Simulation summary

We ran a mean-field microkinetic model on RPBE//rev-vdW-DF2 (worse than guessing on published processes) on thermal ALD growth of IrSi on the Si-terminated IrSi(011) surface (indexed with b < a < c) from sequential pulses of Ir(acac)(CO)2 and then Si2H6 (doses: 10 Pa for 2 s then 100 Pa for 10 s, with 5 s purges, acac: acetylacetonate) (remark: this model missed its lab check; growth from the precursor alone may be false; the precursor already loosens a ligand as it lands; the model has no sink for the precursor's carbon, so any that stays limits growth; saturation is unsure, as dense layers rebuild the surface; self-limited growth, off the film's composition, with solid SiO2 favoured) and found that its net Ir growth per cycle (300 °C) is 1.1 atoms/nm² and its net Si growth per cycle (300 °C) is 1.9 atoms/nm².
We ran a mean-field microkinetic model on r2SCAN+rVV10//rev-vdW-DF2 (worse than guessing on published processes) on thermal atomic layer deposition of iridium on the Ir(111) surface from Ir(EtCp)(cod) followed by O3 and then H2 (doses: 10 Pa for 2 s then 100 Pa for 10 s then 100 Pa for 10 s, with 5 s purges, cod: 1,5-cyclooctadiene) (remark: this model missed its lab check; the model has no sink for the precursor's carbon, so any that stays limits growth; no growth of Ir, with solid C favoured; that may be false, as this functional puts deposition too far uphill) and found that its net Ir growth per cycle (200 °C) is 0.00 atoms/nm².